Formula & Symmetry & Functional & Enthalpy of formation [eV/atom] \\
\hline
HfAg2 & P6/mmm & PET-MAD-S 1.6 (machine-learned potential) & 0.0 \\